DFT-r2SCAN predicts that a Ga atom (bonded to 4 O; 3.67 Å from the defect) at an O vacancy (charge +2; the missing O was bonded to 3 Ga; nearest metals Ga at 1.9 Å, Ga at 1.9 Å, Ga at 2.0 Å, Ga at 3.5 Å and Ga at 3.6 Å) in amorphous In-Ga oxide (In:Ga = 1:5) (remark: not checked against measurements; a learned potential made the glass; without the cell's charged background, about 0.2 eV higher per unit of positive charge; with the core hole its sign may differ) has a Ga 1s binding energy shift without final-state effects, relative to the Ga average in the defect-free film of -0.25 eV and a Ga 1s binding energy shift without final-state effects, relative to the same atom in the absence of the defect of -0.27 eV.